Crystal  Case  Theory  Remark  Nuclear quadrupole interaction constant C_Q(¹¹⁵In) [MHz]
amorphous In-Ga oxide (In:Ga = 1:2)  In atom (bonded to 6 O; 3.86 Å from the defect) at interstitial H (charge -1; as H on metal; nearest metals Ga at 1.5 Å, Ga at 2.2 Å, Ga at 2.8 Å, Ga at 3.1 Å and Ga at 3.7 Å)  HSE06 on r2SCAN geometries  such values missed their lab check, which had only other elements; a learned potential made the glass; usually not the lowest form at this charge; includes a lasting rearrangement of the glass  67
amorphous InGaZnO4 of low density (5.53 g/cm³)  In atom (bonded to 5 O at 2.09 to 2.17 Å), defect-free, quenched sample 3  HSE06 on r2SCAN geometries  such values missed their lab check, which had only other elements; a learned potential made the glass  -176